First-principles data

Task: estimate the r²SCAN on HSE06 geometries result for titanium incorporated on the silicon sublattice neighboring chlorine incorporated on the carbon sublattice in 4H-SiC in P6<sub>3</sub>mc, hexagonal (4H polytype, charge 0, spin 1/2, on the quasi-cubic site of C and the quasi-cubic site of Si, about Cs symmetry, nucleus: Si with 4 C at 1.83 to 1.90 Å, 3.23 Å from the atom with the most spin, mean of 2 alike) (remark: the ground state is unsure; the isotropic part lacks core polarization).
Answer: A<sub>iso</sub>(²⁹Si) -14.2 MHz and silicon-29 dipolar hyperfine coupling constant (A∥ − A<sub>iso</sub>)/2 -1.04 MHz

Task: estimate the HSE06 result for B on Si's site next to Se on Si's site in diamond cubic Si in Fd-3m (charge 0, spin 1/2, about Cs symmetry, nucleus: Si with 3 Si at 2.34 to 2.35 Å and 1 Se at 2.53 Å, with the most spin, mean of 2 alike) (remark: probably depends on the cell's size; the isotropic part lacks core polarization).
Answer: A<sub>iso</sub>(²⁹Si) -24.6 MHz and silicon-29 dipolar hyperfine coupling constant (A∥ − A<sub>iso</sub>)/2 -11.6 MHz